Simulation summary

| Crystal | Space group | System | Method | Remark | Result |
|---|---|---|---|---|---|
| K₂RbH₂F | I4/mmm | - | PET-MAD-S 1.6 (machine-learned potential) | without LO-TO splitting | top optical phonon 760 cm-1 |
| Sr2CdO3 | I4/mmm | - | DFT-r2SCAN | - | volume 16 Å³/atom |
| CdCN₂ | R3̄m | - | DFT-PBEsol | without LO-TO splitting | top optical phonon 2017 cm-1 |
| CuMgKS₂ | P2/c | shear strain of +4.5% between the [001] and [010] directions | MS-B86bl | - | calculated smallest direct gap 2.714 eV |
| Ag4Cd2Si2Se7S | Pm | - | sX-LDA | - | calculated band gap 1.3 eV |
| wurtzite ZnTe | - | uniaxially strained by +1.5% along [0001] | MACE-MPA-0 (machine-learned potential) | - | energy relative to the unstrained cell 1.556 meV/atom; uniaxial stress, positive in tension 1.107 GPa |
| Sc2Ga2AlN5 | R3m | - | DFT-r2SCAN | - | mean electron mass 0.52 m_e |
| AgBi₂Sc₃Se₈ | R3m | - | r²SCAN+D3(BJ)-ATM+SOC | - | volume 27 Å³/atom |
| PbSrSb₂O₄Cl₂ | Amm2 | - | DFT-PBEsol | - | static permittivity 18 |
| Sn₂Si₂CGe₃ | Amm2 | under 8 GPa pressure | DFT-PBEsol | - | density of states within about 0.2 eV of the Fermi level 0.175 states/eV per atom |
| BiLa₃O₃ | C2/m | - | DD-RSH-CAM+SOC | - | calculated band gap 1.0 eV |
| ordered Mg₀.₇₅Zn₀.₂₅O | Cmmm | -1% isotropic strain within the (001) plane | evGW@r²SCAN | - | calculated smallest direct gap 7.213 eV |